Calculated properties

Task: estimate the r2SCAN result for MoSnPtTe6 (space group Cm).
Answer: density of electronic states g(E) within roughly 0.2 eV on either side of the Fermi level 0.611 states/eV per atom

Q: What does r2SCAN give for WRhCoCu (space group F-43m) (on the lattice of NbRhCoCu)?
A: The density of electronic states g(E) within roughly 0.2 eV on either side of the Fermi level is 0.636 states/eV per atom, the avg. Fermi velocity v_F is 2.469 10⁵ m/s, the spin polarization around the Fermi energy is 68.13 %, the G_Hill is 41.73 GPa, the VRH-averaged elastic modulus E is 117.9 GPa and the elastic stiffness coefficient c11 is 234.7 GPa.

Q: What does OFR2 give for Bi3Te2S2 (space group C2/m)?
A: The density of electronic states g(E) within roughly 0.2 eV on either side of the Fermi level is 0.408 states/eV per atom.

Task: estimate the r²SCAN+SOC result for A15 Mo3Si (space group Pm-3n).
Answer: density of electronic states g(E) within roughly 0.2 eV on either side of the Fermi level 0.469 states/eV per atom

Task: estimate the r2SCAN result for PdNb2Se6 (space group C2/m) (-1% biaxial strain in the (100) plane).
Answer: density of electronic states g(E) within roughly 0.2 eV on either side of the Fermi level 0.155 states/eV per atom

Q: What does rev-vdW-DF2 give for CaAuZn2Ga (space group I4mm)?
A: The density of electronic states g(E) within roughly 0.2 eV on either side of the Fermi level is 0.457 states/eV per atom.

Task: estimate the r2SCAN result for PtV2S6 (space group C2/m) (+2% uniaxial strain along [010]).
Answer: density of electronic states g(E) within roughly 0.2 eV on either side of the Fermi level 0.183 states/eV per atom

Q: What does PBEsol give for ZrTi2Si2 (space group P4/mbm) (-2% uniaxial strain along [001])?
A: The density of electronic states g(E) within roughly 0.2 eV on either side of the Fermi level is 0.751 states/eV per atom, the E_strained − E_unstrained is 3.261 meV/atom and the longitudinal stress in uniaxial tension (+) or compression (−) is -3.479 GPa.

Q: What does PBEsol give for Ta4Mo3 (space group I4mm)?
A: The density of electronic states g(E) within roughly 0.2 eV on either side of the Fermi level is 0.792 states/eV per atom and the relative energy vs. the C2/m polymorph is 38.96 meV/atom.

Task: estimate the r2SCAN result for CuInSe2 (space group R-3m).
Answer: density of electronic states g(E) within roughly 0.2 eV on either side of the Fermi level 0.450 states/eV per atom and avg. Fermi velocity v_F 4.314 10⁵ m/s

Q: What does optB86b-vdW give for Ti5WRe4 (space group P4/mmm) (at 4 GPa)?
A: The density of electronic states g(E) within roughly 0.2 eV on either side of the Fermi level is 0.956 states/eV per atom.

Q: What does HSE06 give for PtMo2Se2Te4 (space group P-6m2) (+2% biaxial strain in the (0001) plane)?
A: The density of electronic states g(E) within roughly 0.2 eV on either side of the Fermi level is 0.233 states/eV per atom.

Q: What does revTPSS give for Zr2Cu3AgSi4 (space group C222)?
A: The density of electronic states g(E) within roughly 0.2 eV on either side of the Fermi level is 0.233 states/eV per atom.

Task: estimate the HSEsol result for La2InO2 (space group I4/mmm) (-0.8% biaxial strain in the (001) plane).
Answer: density of electronic states g(E) within roughly 0.2 eV on either side of the Fermi level 0.544 states/eV per atom, E_strained − E_unstrained 0.939 meV/atom and average in-plane stress (tensile positive) -0.938 GPa

Task: estimate the HSE06 result for MgHfZn (space group P4/nmm).
Answer: density of electronic states g(E) within roughly 0.2 eV on either side of the Fermi level 0.460 states/eV per atom

Task: estimate the PBEsol result for Ta4C3P (space group R-3m).
Answer: density of electronic states g(E) within roughly 0.2 eV on either side of the Fermi level 0.394 states/eV per atom

Task: estimate the HSE03+SOC result for SnSTe (space group R-3m).
Answer: density of electronic states g(E) within roughly 0.2 eV on either side of the Fermi level 0.198 states/eV per atom

Task: estimate the WC result for ordered W0.4Mo0.6N (space group P-6m2).
Answer: density of electronic states g(E) within roughly 0.2 eV on either side of the Fermi level 0.592 states/eV per atom

Q: What does PBEsol give for Ru3CoNi4 (space group P4/mmm)?
A: The density of electronic states g(E) within roughly 0.2 eV on either side of the Fermi level is 1.494 states/eV per atom, the spin polarization around the Fermi energy is -24.33 %, the largest local magnetic moment (spin contribution) is 1.734 μ_B and the m_L (most magnetic element) is 0.101 μ_B.

Task: estimate the PBEsol result for tetragonal YC2 (+1.8% shear strain between [100] and [001]).
Answer: density of electronic states g(E) within roughly 0.2 eV on either side of the Fermi level 0.249 states/eV per atom, avg. Fermi velocity v_F 9.499 10⁵ m/s, E_strained − E_unstrained 0.124 meV/atom and shear stress 0.141 GPa

Q: What does vdW-DF3-opt1 give for TiMoReSe6 (space group Cm)?
A: The density of electronic states g(E) within roughly 0.2 eV on either side of the Fermi level is 0.259 states/eV per atom.

Task: estimate the WC result for BaPdP2 (space group Cmcm).
Answer: density of electronic states g(E) within roughly 0.2 eV on either side of the Fermi level 0.354 states/eV per atom

Task: estimate the HISS result for Sc4PdPt2Ga (space group R-3m) (-0.75% uniaxial strain along [0001]).
Answer: density of electronic states g(E) within roughly 0.2 eV on either side of the Fermi level 0.454 states/eV per atom

Q: What does optPBE-vdW give for ZrTi2PtSi4 (space group Pm)?
A: The density of electronic states g(E) within roughly 0.2 eV on either side of the Fermi level is 0.510 states/eV per atom.